Calculated properties

At the r2SCAN + Landauer transport level, the WC (11-25) twin (remark: this method missed its lab check on pure metals' clean boundaries) shows an AR of 6.72 fΩ m², an average electron reflection coefficient of 62.4 % and an area-normalised Landauer conductance, G/A of 0.09277 ×10¹⁵ S/m². At the HSE06 on r2SCAN geometries level, an O atom (bonded to 3 Ga; 3.32 Å from the defect) at an O vacancy (charge 0; the missing O was bonded to 3 Ga; nearest metals Ga at 1.4 Å, Ga at 1.7 Å, Ga at 2.3 Å, Ga at 3.3 Å and Ga at 3.4 Å) in am-Ga2O3 (remark: such values missed their lab check; a learned potential made the glass; includes a lasting rearrangement of the glass) shows a C_Q(¹⁷O) of 5.70 MHz. According to r2SCAN+rVV10, the band of the antisymmetric deformation of CH3 bonded to N (4 modes per cell) at the reacting site after the step Si-H* + Mo(NtBu)2(NMe2)2 → Si-Mo(NtBu)2(NMe2)* + HNMe2 on (2×1)-reconstructed Si(100) surface with each dimer atom capped by a single H (lateral cell size 1.2 nm²) (remark: the product may have lower forms) has a harmonic vibrational frequency (intensity-weighted average) of 1474 cm⁻¹ and an ω_harm (D in place of H) of 1058 cm⁻¹. According to HSE06-D3(BJ)//r2SCAN+rVV10 with a ωB97M-V cluster correction, the reaction SnCl3* + H* → SnCl2* + HCl(g) (elimination from an adsorbed fragment; the group's Cl leaves with the other site's H) at two bonded surface atoms (Ge-SnCl3 and Ge-H) on otherwise H-terminated Ge(110) (1.36 nm² slab cell) (remark: not checked against measurements; the path's product lies well above the lowest) has a ΔE to the non-interacting products (reaction energy) of 2.18 eV. At the PBEsol ΔSCF on r2SCAN geometries level, a Mo atom (bonded to 1 H at 1.78 Å and 10 Mo at 2.69 to 3.15 Å; bonded to the added H; in the electrode's outer plane) at H on O's site (1.8 Å into the monoclinic HfO2(010) from the electrode's outer plane) in a stack of monoclinic HfO2(010) with molybdenum(110) top and bottom electrodes (remark: atoms' shifts narrowly missed their lab check; one small model of the interface; atoms move off their sites) shows a ΔBE (Mo 3d, same atom, with defect minus without) of 0.12 eV, a Mo 3d chemical shift due to initial-state effects, relative to the same atom in the defect-free system of 0.10 eV and a final-state (screening) contribution to the Mo 3d binding energy shift relative to the same atom in the defect-free structure of 0.02 eV. At the DFT (PBEsol) level, the band of the symmetric Ir-N stretch of N bonded to two C and two Ir (mixed with the skeletal bend at Si bonded to three C and Ir; one mode per cell) at the reacting site before the step SiMe3* → SiMe2* + Me* (earlier: SiMe3(NMe2) dissociates at its bond to NMe2) on bare Ir(111) (1.0 nm² cell) shows an average length of the stretching bonds of 2.119 Å. According to ωB97M-V//ωB97X-D3(BJ), the gas-phase abstraction Ru(cod)(CO)3 + NH2 → Ru(cyclo[CH2CH2CHCHCH2CHCHCH])(CO)3 + NH3 (cod: 1,5-cyclooctadiene) has an Eckart tunnelling factor κ at 100 °C for the highest TS of 3, an Eckart tunnelling factor κ at 200 °C for the highest TS of 2, an Eckart tunnelling factor κ at 300 °C for the highest TS of 1.6 and an Eckart tunnelling factor κ at 400 °C for the highest TS of 1.4. At the PBE0-D3(BJ) on r2SCAN+rVV10 geometries level, the reaction W-O + H2 → W-H + H-O of one molecule with one W-O bond in WO3 in non-crystalline form (for one representative 1.83 Å W–O bond, attacked W coordinated by 6 O, leaving O by 2 W, W–O–W angle 112°) (remark: barely checked against measurements; a learned potential made the glass; its cells are open ones, with large voids; probably about 0.2 eV too low, to judge by coupled cluster on molecules; the search is unsure in glasses with a metal; reducing the cations instead may be far more favourable; the attacked bond doesn't fully break) shows a TS energy (relative to the isolated molecule and bare glass) of 1.63 eV and a barrier height from the molecule's lowest-energy configuration adjacent to the bond of 1.75 eV. According to r2SCAN on HSE06 geometries, Si on Al's site next to a vacancy of O in θ-Al2O3 in C2/m (charge 0, spin 1/2, on the Al site with 4 O at a mean 1.77 Å and the O site with 3 Al at a mean 1.79 Å, about C1 symmetry, nucleus: O with 3 Al at 1.76 to 1.86 Å, 3.36 Å from the atom with the most spin) (remark: in a test radical the isotropic part was over 25% off the all-electron value) has a ¹⁷O A_iso of -34.1 MHz and an anisotropic ¹⁷O hyperfine coupling constant b (A∥ = a + 2b) of -2.70 MHz. According to DFT (PBEsol), the point defect Au_{Ga} in GaAs (gallium arsenide) (charge q = 0, 2S = 2) (remark: rough, as its electronic state depends on the k-points) has an on-site force constant of Au along the softest direction of 6.5 eV/Å², an on-site IFC of Au (intermediate axis) of 6.5 eV/Å² and a maximum principal value of the onsite force-constant tensor Φii of the gold atom of 8.3 eV/Å². According to r2SCAN+rVV10//rev-vdW-DF2, the reaction SiO* → O* + Si* on Si-terminated Mo3Si(110) precovered with 11.8 O per nm² (simulation cell of 1.35 nm² in the surface plane) (remark: the same calculation in rev-vdW-DF2 missed its lab check on clean surfaces' barriers; the layer has a lower arrangement that the search missed; the barrier may be too high, as the path starts above the reactants' lowest state; the saddle has no imaginary mode on a rigid slab; the surface itself rearranges; the layer rearranges into a higher form than its reference, and a lower one may exist; any barrier to entering the layer is left out) has a transition-state energy relative to the gas-phase reactant of -1.45 eV. At the HSE06 on r2SCAN geometries level, a Zn atom (bonded to 4 O; 3.79 Å from the defect) at an O vacancy holding two H (charge 0; as two H on metals; the missing O was bonded to 1 In, 1 Ga and 2 Zn; nearest metals Zn at 1.9 Å, Zn at 2.0 Å, In at 2.2 Å, Ga at 2.3 Å and Ga at 3.6 Å) in amorphous indium gallium zinc oxide with an atomic ratio of In:Ga:Zn = 1:4:1 (remark: such values missed their lab check; a learned potential made the glass; includes a lasting rearrangement of the glass) shows an electric quadrupole interaction constant C_Q(⁶⁷Zn) of 15.4 MHz. According to r2SCAN molecular dynamics, the recoil ejection of Cl from the surface of clean Cu(110) surface after addition of 11.2 Cl/nm² (outward normal impulse on an outermost chlorine atom bound to the surface via 2 copper neighbors, 0.72 nm² simulation cell at 0 K) (remark: this method missed its lab check on differences between elements' cohesive energies) has a minimum recoil kinetic energy needed to escape the surface of 4.61 eV and a ratio of the recoil energy threshold to the removal energy with atoms held fixed of 1.31. At the r2SCAN+rVV10 level, the band of the O-H stretch of hydrogen-bonded OH bonded to two Hf (the lower in wavenumber of 2 such; one mode per cell) at the reacting site after the step O-H* + O-HfCl3* → (O)2HfCl2* + HCl (earlier: HfCl4 binds at O-H and loses Cl as HCl) on amorphous HfO2 with 6.7 OH per nm² (1.2 nm² cell) (remark: such values missed their lab check in r2SCAN+rVV10; one small patch, and a learned potential made the glass; the product may have lower forms) shows a harmonic vibrational wavenumber ν̃ of 3561 cm⁻¹ and an ω_harm (D in place of H) of 2594 cm⁻¹. According to RPBE//rev-vdW-DF2, AlF* and CH3CH(CH2)CH3* formation from Al(CH3CH(CH2)CH3)F* on the RuAl(110) surface terminated by aluminum and ruthenium (remark: this method puts whole depositions too far uphill) has a ΔrE for separately adsorbed species of -0.26 eV. At the r2SCAN with a full core hole level, an O atom (neighbours Zn at 1.92 Å (which has 4 O), Zn at 1.97 Å (4 O), Zn at 2.03 Å (3 O), Zn at 2.04 Å (4 O); 3.44 Å from the defect) at an O vacancy (charge 0; the missing O was bonded to 4 Zn; nearest metals Zn at 1.6 Å, Zn at 1.9 Å, Zn at 1.9 Å, Zn at 3.0 Å and In at 3.6 Å) in amorphous indium gallium zinc oxide with an atomic ratio of In:Ga:Zn = 1:1:4 (1 eV smearing, energy calibration from the experimental ZnO peak position) (remark: such values missed their lab check; a learned potential made the glass) shows an O K-edge absorption threshold (taken at a cross-section of 0.25 Mb) of 532.05 eV, a center of mass of the O K-edge XAS spectrum between 528 and 548 eV of 538.34 eV, an energy of the 1st of 2 peaks in the oxygen K-edge X-ray absorption spectrum of 535.8 eV and an absorption peak position E_peak at the O K edge (peak 2 of 2) of 545.4 eV. At the optB88-vdW on rev-vdW-DF2 geometries level, an ordered monolayer of the thiol C11H22S (R-SH → RS* + H*, R = undec-10-enyl, H* on a surface anion) on clean wurtzite ZnO(10-10) (areal density 2.98 nm⁻², 1-molecule supercell) (remark: this kind of calculation missed its lab check; such changes were mostly too negative) shows a work function shift ΔΦ on coating (vacuum-level step, excluding band bending) of -1.04 eV. At the ωB97X-V level, the gas-phase insertion transition state [W(CH3)6···SiCl2]‡ leading to W(SiCl2CH3)(CH3)5 (along the singlet reaction coordinate) shows a bond-breaking W···C distance of 2.17 Å, a Mayer bond order (MBO) of the W–C bond being broken of 1.02, a W-Si distance (forming bond) of 3.35 Å, a Mayer bond order of the forming W-Si bond of 0.25, a Si-C distance (forming bond) of 2.91 Å and a Mayer bond order of the forming Si-C bond of 0.09. At the DFT (r2SCAN) level, BP (F-43m) with Ge on 3.12% of the B sites (1.3×10²¹ cm⁻³) (periodic array of neutral dopants, at the undoped r2SCAN lattice, no spin-orbit coupling) (remark: the same calculation in HSE06 missed its lab check) shows a computed doping-induced change in the separation of the host-like conduction and valence band edges of -0.090 eV. According to r2SCAN ΔSCF, the point defect Va_{Zn} in ZnSe (zinc selenide) (charge -2, atom: Se with 3 Zn at 2.38 Å, 2.3 Å from the defect) (remark: such values missed their lab check, which had only other elements) has a Se 3d BE shift vs. pristine crystal of -1.35 eV, an initial-state contribution to the Se 3d core-level shift relative to the perfect crystal of -1.38 eV and a screening contribution to the Se 3d binding-energy shift with respect to the pristine crystal of 0.03 eV. According to rev-vdW-DF2//r2SCAN+rVV10, the reaction Co(C5H5)(CO)* → Co(C5H5)* + CO* (further dissociation; following CoCp(CO)2 → Co(C5H5)(CO)* + CO*; the grafted Co is bonded to four Co of the surface) on Co(0001) clean surface (0.84 nm² slab cell) (remark: not checked against measurements) has an activation barrier of 0.46 eV and a reverse reaction barrier measured from an intermediate of 0.29 eV. According to DFT (r2SCAN), an O vacancy with Mg in place of Hf beside it near the interface of amorphous HfO2 on amorphous In2O3 (depth in a-In2O3 = 0.6 Å, relative to interface 1) (remark: one site in one model; the glass itself may hold the carrier; a nearby site is lower; a lower state of another sort isn't counted; involves a charge at which the stack's own anions bond to each other; the same calculation in HSE06 missed its lab check) has a +2/0 trap level above the valence band edge of amorphous In2O3 of 0.61 eV. According to RPBE on r2SCAN geometries, vacancy-assisted W migration in Al3Ni2 in #164 (substitutional on the Ni site, paired with V_Ni) (remark: not checked against measurements; an upper bound; activation energies built on it missed their lab check) has an in-plane migration barrier, (001) plane of 2.22 eV, an Em (3D), upper bound of 2.84 eV and a highest saddle-point energy for solute jumps, relative to the most stable solute–vacancy pair of 2.05 eV. According to PBEsol on HSE06 geometries, the F_{O}-F_{O} associate in rutile (titanium dioxide) (charge 0, spin 1, about C2 symmetry, nucleus: Ti with 6 O at 1.87 to 2.03 Å, 2.87 Å from the atom with the most spin, mean of 2 alike) (remark: not checked against measurements) has a ⁴⁷Ti quadrupolar coupling constant of 22.3 MHz. According to LAK on r2SCAN geometries, an O atom (neighbours Zn at 1.97 Å (which has 4 O), Zn at 2.08 Å (5 O), In at 2.17 Å (6 O), Zn at 2.37 Å (4 O); 2.57 Å from the defect) at interstitial H (charge -1; as H on metal; nearest metals Zn at 1.6 Å, In at 1.8 Å, Zn at 2.3 Å, Zn at 3.3 Å and In at 3.4 Å) in amorphous In-Zn mixed oxide with a molar In-to-Zn ratio of 1:2 (remark: such values missed their lab check; a learned potential made the glass; usually not the lowest form at this charge) has a C_Q(¹⁷O) of -2.91 MHz and an EFG asymmetry parameter η of 0.81. At the DFT (r2SCAN) level, Nb migration by the interstitial mechanism in Ta2C in P-3m1 shows a Bader charge on Nb at the saddle point of 0.01 e, a m_Nb at the TS of 0 μ_B, a saddle-point relaxation volume of 26.1 Å^3, a nearest niobium-carbon distance at the transition state of 2.08 Å and a nearest niobium-tantalum distance at the transition state of 2.26 Å. According to DFT (r2SCAN), an O atom (bonded to 1 In, 1 Ga and 1 Zn; 2.69 Å from the defect) at interstitial H (charge +1; as a hydroxyl; nearest metals Zn at 2.3 Å, Zn at 2.5 Å, Zn at 2.5 Å, Zn at 2.6 Å and Ga at 2.8 Å) in amorphous indium gallium zinc oxide with an atomic ratio of In:Ga:Zn = 2:1:3 (remark: such values missed their lab check; a learned potential made the glass) has a C_Q(¹⁷O) of 3.92 MHz and an EFG asymmetry parameter η of 0.19. According to transition-state theory with Eckart tunneling on ωB97M-V//ωB97X-D3(BJ), the gas-phase protolysis Pt(MeCp)(CH3)(NH2)2 + NH3 → Pt(MeCp)(NH2)3 + CH4 (remark: this method missed its lab check on rates) has a log10(k∞/k_coll) at 100 °C of -32.3, a log10(k∞/k_coll) at 200 °C of -26.8, a log10(k∞/k_coll) at 300 °C of -23.0 and a log10(k∞/k_coll) at 400 °C of -20.3. At the PBE0-D3(BJ) on r2SCAN+rVV10 geometries level, one Ar atom in Ta3N5 in non-crystalline form (single-cell bottleneck, center-to-nearest-atom distance 1.65 Å in the pristine glass, closest approach 2.61 Å between Ar and N) (remark: not checked against measurements; a learned potential made the glass; bonds of the glass change; what the saddle joins is unconfirmed; the barrier is only a lower bound for its path; a lower path may be missing) shows a permeation energy barrier ΔE_perm (top of the easiest pathway through the glass, with the free gas as zero) of 5.53 eV and an ETS − E_min for diffusion (TS: highest point of the easiest path through the glass, min: lowest-energy site) of 3.70 eV. According to HSE06 on r2SCAN geometries, a Ga atom (neighbours O at 1.84, 1.85, 1.90 and 1.91 Å; nearest metal Ga at 3.07 Å; 3.9 Å from the defect) at an O vacancy holding one H (charge 0; as H on metal; the missing O was bonded to 1 In and 2 Ga; nearest metals Ga at 1.8 Å, Ga at 2.2 Å, In at 2.2 Å, Ga at 2.9 Å and Ga at 3.3 Å) in amorphous In-Ga oxide (In:Ga = 1:5) (remark: not checked against measurements; a learned potential made the glass; it may ionize in a larger cell; this method's Ga and In couplings were 30 to 70% too small in two measured radicals; the isotropic part lacks core polarization; this form is never the stable one in HSE06) has an isotropic hyperfine coupling a_iso of gallium-69 of 128 MHz, a ⁶⁹Ga hyperfine tensor eigenvalue closest to zero of 117 MHz, a ⁶⁹Ga hyperfine principal value (intermediate in magnitude) of 119 MHz and a gallium-69 principal hyperfine parameter A of largest magnitude of 147 MHz. At the PBEsol ΔSCF on r2SCAN geometries level, an N atom (bonded to 5 Ti at 1.96 to 2.11 Å; 2.2 Å from the defect's centre; 1.1 Å into the electrode from the electrode's outer plane that the polarization points towards) at a Ti vacancy (2.3 Å into the electrode from the electrode's outer plane that the polarization points towards) in a stack of TiN(111)/Hf0.5Zr0.5O2 (orthorhombic)/TiN(111) + 5.6 O/nm² (remark: atoms' shifts narrowly missed their lab check; one small model of the interface; the oxide has a head-to-head domain wall) shows a N 1s BE (vs. EF, calibrated to one measured line) of 397.31 eV, an EB(N 1s) − mean EB(N 1s, defect-free electrode interior) of 0.07 eV, an initial-state contribution to the N 1s core-level shift relative to the mean line position inside the electrode without the defect of -0.06 eV and a N 1s final-state shift vs. the mean peak position in the electrode interior in the absence of the defect of 0.13 eV. According to DLPNO-CCSD(T)/CBS//B3LYP-D4 plus ωB97M-V/SMD solvation, the aqueous-phase reaction of OH⁻ with SiH(SiH3)2-SiH3 (Si cluster model) that breaks the Si-Si bond (explicit solvation by 2 further H2O, 1 mol dm⁻³ etchant, by an associative mechanism) (remark: this method missed its lab check; the change with temperature is unreliable) has a log10 of the reaction rate per bond in 1/s from the Eyring equation at 80 °C with 1 M etchant of 3.6.